Calculated properties

We ran HISS on an O vacancy with Mg in place of Hf beside it near the interface of amorphous HfO2 on amorphous In2O3 (a-In2O3 side of interface 1, d = 0.6 Å) (remark: one site in one model; shallow levels aren't counted; a nearby site is lower; a lower state of another sort isn't counted) and found that its q(E_F = E_VBM), a-In2O3 is 2 e and its stable charge state with the Fermi level at the conduction band minimum of a-In2O3 is 0.00 e.